Simulation summary

SrNiPtAl5 (Imm2) by r2SCAN meta-GGA => states at Fermi level with spin-orbit coupling 0.30 per eV per atom
Pt5Zn4Al (P4/mmm) by r2SCAN meta-GGA => states at Fermi level with spin-orbit coupling 0.21 per eV per atom, cohesive energy with spin-orbit coupling 4.22 eV/atom
Hf7As4 (C2/m) by r2SCAN meta-GGA => states at Fermi level with spin-orbit coupling 0.46 per eV per atom
CsFe2SnCl8 (C2/m) by r²SCAN+U+rVV10 => states at Fermi level with spin-orbit coupling 0.67 per eV per atom
LaBi2Cu2O4Te2 (I4/mmm) by r²SCAN+rVV10 => states at Fermi level with spin-orbit coupling 0.18 per eV per atom
Y2AuIn (P4/mmm) by r2SCAN meta-GGA => states at Fermi level with spin-orbit coupling 0.56 per eV per atom
La2Rh4PdSn3 (P-4m2) by r2SCAN meta-GGA => states at Fermi level with spin-orbit coupling 0.52 per eV per atom
BaAu4Al8Si (I4/mmm) by r2SCAN meta-GGA => states at Fermi level with spin-orbit coupling 0.25 per eV per atom
Cu4Au5Zn (P4/mmm) by r2SCAN meta-GGA => states at Fermi level with spin-orbit coupling 0.29 per eV per atom
Ag2Au8Zn3 (Cmmm) by r2SCAN meta-GGA => states at Fermi level with spin-orbit coupling 0.27 per eV per atom
HfTiNb (C2/m) by r2SCAN meta-GGA => states at Fermi level with spin-orbit coupling 1.05 per eV per atom, cohesive energy with spin-orbit coupling 5.62 eV/atom
Sc2IrIn8 (P4/mmm) by r2SCAN meta-GGA => states at Fermi level with spin-orbit coupling 0.37 per eV per atom